DFT results

Cd9Mg2Sr (I4_1/amd, No. 141)
functional: r²SCAN
bulk modulus: 50 GPa

Cu20TaO40As7 (P1, No. 1)
functional: r²SCAN+U
magnetic moment: 0.00 μB per atom

Sn4Mn6HoGe2 (P6/mmm, No. 191), (10-11) facet
functional: RPBE
work function: 4.25 eV

PmSe (Fm-3m)
functional: r²SCAN
bulk modulus: 81 GPa

Rh2Pt3Se10 (P-3m1, No. 164)
functional: r²SCAN+rVV10
formation energy: -0.45 eV per atom

Li4Ni3Sn3Nb2O16 (Cm)
functional: r²SCAN+U
formation energy: -2.14 eV per atom

FeB-type NiY (Pnma, No. 62), (210) facet, nonmagnetic calculation
functional: r²SCAN
surface energy: 1.22 J/m²

δ′-SrSiO3 (P21/c)
functional: evGW0 from r²SCAN
least direct gap by evGW0: 8.20 eV